When an O atom (bonded to 1 In, 1 Ga and 3 Zn; 2.61 Å from the defect) at an O vacancy holding two H (charge 0; as two H on metals; the missing O was bonded to 1 Ga and 3 Zn; nearest metals Zn at 1.7 Å, Zn at 1.9 Å, Zn at 2.5 Å, Ga at 3.1 Å and In at 3.4 Å) in a-InGaZnO$_{4}$ is calculated with r²SCAN (remark: not checked against measurements; a learned potential made the glass; with the core hole its sign may differ), the initial-state contribution to the O 1s binding energy shift from the average over O atoms in the defect-free film is -0.12 eV and the change in the atom's initial-state O 1s binding energy on introducing the defect is -0.34 eV.
We ran RPBE on r²SCAN geometries on P on Cu's site at the extrinsic stacking fault on (111) in Cu (Fm-3m) (remark: not checked against measurements) and found that its segregation energy at the site closest to the fault plane (negative = bound) is -0.096 eV.
We ran rev-vdW-DF2 on H$_{2}$(ads) → 2 H(ads) on Mo(110) with 8.0 preadsorbed O atoms per nm² (cell cross-section 1.12 nm^2) (remark: this method missed its lab check on clean surfaces' barriers; getting through the layer probably has a higher barrier; the top lies below the separated reactants or products) and found that its activation energy (E$_{a}$) relative to the adsorbed reactant state is -0.04 eV, its reverse barrier referenced to the products adsorbed separately is 0.79 eV and its E$_{TS}$ relative to the gas-phase reactant is -0.11 eV.
We ran ωB97M-V//ωB97X-D3(BJ) on the gas-phase dissociative electron attachment e⁻ + InH2(NHtBu) → InH2 + NHtBu⁻ (remark: not checked against measurements) and found that its thermodynamic energy threshold E$_{thr}$ at 0 K is 2.30 eV.
When the surface step SiH$_{2}$OC(CH$_{3}$)(CHC(CH$_{3}$)(O))* → SiHOC(CH$_{3}$)(CHC(CH$_{3}$)(O))* + H* on the Co(0001) surface is calculated with r²SCAN+rVV10//rev-vdW-DF2 (remark: the same calculation in rev-vdW-DF2 missed its lab check; the barrier may be far too high, as the path may not begin at the reactant's lowest pose), the activation energy (E$_{a}$) relative to the adsorbed reactant state is 0.41 eV.
When the gas-phase dissociative ionization e⁻ + InMe(OAc) → InMe⁺ + OAc + 2 e⁻ is calculated with CCSD(T)//ωB97X-D3(BJ) (remark: not checked against measurements), the thermodynamic energy threshold E$_{thr}$ at 0 K is 10.35 eV.
When the reaction H2 → H* + H* on amorphous MoO$_{3}$ surface bearing 4.1 OH groups per square nanometer, a model of the native oxide on Mo metal (simulation cell cross-section 1.46 nm²) is calculated with r²SCAN+rVV10 (remark: one patch of a glass that a learned potential made), the q$_{B}$(reacting Mo, TS) from Bader charge analysis is 2.62 e and the q$_{B}$(reacting O, TS) from Bader charge analysis is -1.01 e.
We ran RPBE on substitutional Cr (Fe site) at the 1/2⟨111⟩ dislocation of screw character in Fe (No. 229) (1/2⟨111⟩ dislocation, line along ⟨111⟩, one defect every 7.4 Å along the dislocation) and found that its distance between Cr and its closest neighboring atom at the core is 2.46 angstrom, its Löwdin atomic charge of Cr at the dislocation core is 0.21 e, its distance r from the core center, most stable site is 9.3 angstrom and its excess Voronoi volume of the lowest-energy site, evaluated in the undecorated dislocation core is -0.3 %.